Crystal, System, Method, Remark, ¹⁷O quadrupole coupling C_Q (eQV_zz/h) [MHz]
amorphous ternary oxide containing indium and gallium in a mole ratio of 1 to 2, "O atom (bonded to 2 In and 1 Ga at 1.76 to 2.15 Å), melt-quench model no. 4, without defects", LAK on r2SCAN geometries, such values missed their lab check; a learned potential made the glass, 4.42
amorphous Ga2O3, "O atom (bonded to 3 Ga; 3.23 Å from the defect) at an O vacancy holding one H (charge -1; as H on metal; the missing O was bonded to 3 Ga; nearest metals Ga at 1.4 Å, Ga at 1.5 Å, Ga at 2.6 Å, Ga at 2.8 Å and Ga at 3.4 Å)", HSE06 on r2SCAN geometries, such values missed their lab check; a learned potential made the glass; the structure isn't a minimum in HSE06; metals trap two of the electrons, 5.44